1. BaMn2O(PO4)2 (C2, #5): r²SCAN+U and HSE06 elastic stiffness constant C11 179 GPa, elastic stiffness constant C12 56.8 GPa, elastic stiffness constant C13 68.6 GPa, elastic stiffness constant C22 105 GPa, elastic stiffness constant C23 40.7 GPa, elastic stiffness constant C33 63.4 GPa
2. ordered FeSe0.5S1.5 (Pm, #6): r²SCAN elastic stiffness constant C46 -1.3 GPa
3. CdAlSbTe (R3m, #160): r²SCAN+rVV10 and r²SCAN elastic stiffness constant C11 81.8 GPa, elastic stiffness constant C12 33.2 GPa, elastic stiffness constant C13 30.4 GPa, elastic stiffness constant C33 94.6 GPa, elastic stiffness constant C44 18.9 GPa, elastic stiffness constant C14 -6.8 GPa
4. Zr2FePdSb2 (I-42d, #122): r²SCAN elastic stiffness constant C11 231 GPa, elastic stiffness constant C12 94.0 GPa, elastic stiffness constant C13 88.0 GPa, elastic stiffness constant C33 243 GPa, elastic stiffness constant C44 67.1 GPa, elastic stiffness constant C66 62.1 GPa
5. Sr2BiAlTe5 (Cmc2_1, #36): r²SCAN+rVV10 and r²SCAN elastic stiffness constant C44 13.9 GPa, elastic stiffness constant C55 32.4 GPa, elastic stiffness constant C66 18.5 GPa
6. KLaGeSe4 (P2_1, #4): r²SCAN+rVV10 and r²SCAN elastic stiffness constant C46 0.0 GPa
7. Ag2CdSnS4 (Pmn21): r²SCAN+rVV10 and r²SCAN elastic stiffness constant C44 10.7 GPa, elastic stiffness constant C55 10.7 GPa, elastic stiffness constant C66 10.0 GPa
8. tetragonal AIS: r²SCAN elastic stiffness constant C11 70.9 GPa, elastic stiffness constant C12 53.6 GPa, elastic stiffness constant C13 53.5 GPa, elastic stiffness constant C33 69.2 GPa, elastic stiffness constant C44 20.8 GPa, elastic stiffness constant C66 23.1 GPa
9. Rb2LiVO4 (Cmc21): r²SCAN elastic stiffness constant C44 9.6 GPa, elastic stiffness constant C55 1.7 GPa, elastic stiffness constant C66 6.4 GPa
10. Y3AlSe6 (Cmc21): r²SCAN+rVV10 and r²SCAN elastic stiffness constant C44 20.8 GPa, elastic stiffness constant C55 24.2 GPa, elastic stiffness constant C66 22.5 GPa
11. ordered MgTe0.8S0.2 (I-4m2, #119): r²SCAN+rVV10 and r²SCAN elastic stiffness constant C11 66.3 GPa, elastic stiffness constant C12 26.0 GPa, elastic stiffness constant C13 36.6 GPa, elastic stiffness constant C33 47.7 GPa, elastic stiffness constant C44 19.5 GPa, elastic stiffness constant C66 10.2 GPa
12. Cu2HgSiTeS3 (Cm, #8): r²SCAN elastic stiffness constant C46 -1.7 GPa
13. langasite-type SNGS: r²SCAN elastic stiffness constant C11 156 GPa, elastic stiffness constant C12 66.8 GPa, elastic stiffness constant C13 74.8 GPa, elastic stiffness constant C33 199 GPa, elastic stiffness constant C44 54.0 GPa, elastic stiffness constant C14 -3.4 GPa
14. ordered Mg0.5Cd0.5Se (Pmc2_1, #26): r²SCAN+rVV10 and r²SCAN elastic stiffness constant C11 74.1 GPa, elastic stiffness constant C12 44.6 GPa, elastic stiffness constant C13 38.2 GPa, elastic stiffness constant C22 72.7 GPa, elastic stiffness constant C23 37.9 GPa, elastic stiffness constant C33 81.7 GPa
15. Ba3SrMg2Si4O14 (Cm, #8): r²SCAN elastic stiffness constant C11 164 GPa, elastic stiffness constant C12 56.6 GPa, elastic stiffness constant C13 61.9 GPa, elastic stiffness constant C22 162 GPa, elastic stiffness constant C23 61.8 GPa, elastic stiffness constant C33 137 GPa
16. Ca4GdO(BO3)3 (Cm): r²SCAN and HSE06 elastic stiffness constant C46 4.5 GPa
17. Sr2ZnSnS5 (Cmc2_1, #36): r²SCAN elastic stiffness constant C11 113 GPa, elastic stiffness constant C12 28.9 GPa, elastic stiffness constant C13 26.6 GPa, elastic stiffness constant C22 76.0 GPa, elastic stiffness constant C23 43.0 GPa, elastic stiffness constant C33 51.0 GPa
18. Mg2CdSe3 (Cc, #9): r²SCAN+rVV10 and r²SCAN elastic stiffness constant C11 78.5 GPa, elastic stiffness constant C12 40.7 GPa, elastic stiffness constant C13 35.8 GPa, elastic stiffness constant C22 78.7 GPa, elastic stiffness constant C23 35.8 GPa, elastic stiffness constant C33 83.9 GPa
19. BaP10 (Cmc21): r²SCAN elastic stiffness constant C44 15.5 GPa, elastic stiffness constant C55 22.5 GPa, elastic stiffness constant C66 9.4 GPa
20. CuInTeS (Cc, #9): r²SCAN+rVV10 and r²SCAN elastic stiffness constant C46 0.1 GPa
21. Al5P3Se3 (Pmm2, #25): r²SCAN elastic stiffness constant C11 132 GPa, elastic stiffness constant C12 16.9 GPa, elastic stiffness constant C13 42.8 GPa, elastic stiffness constant C22 121 GPa, elastic stiffness constant C23 40.5 GPa, elastic stiffness constant C33 92.7 GPa
22. LuY15O24 (C2): r²SCAN elastic stiffness constant C44 76.1 GPa, elastic stiffness constant C55 55.7 GPa, elastic stiffness constant C66 74.2 GPa, elastic stiffness constant C15 0.1 GPa, elastic stiffness constant C25 0.0 GPa, elastic stiffness constant C35 -0.1 GPa
23. Li2CdSiS4 (Pmn21): r²SCAN elastic stiffness constant C11 84.9 GPa, elastic stiffness constant C12 33.2 GPa, elastic stiffness constant C13 28.4 GPa, elastic stiffness constant C22 61.4 GPa, elastic stiffness constant C23 26.1 GPa, elastic stiffness constant C33 81.2 GPa
24. Na2C2O4N8·3H2O (C2, #5): r²SCAN elastic stiffness constant C11 48.9 GPa, elastic stiffness constant C12 22.2 GPa, elastic stiffness constant C13 18.5 GPa, elastic stiffness constant C22 65.0 GPa, elastic stiffness constant C23 12.6 GPa, elastic stiffness constant C33 24.8 GPa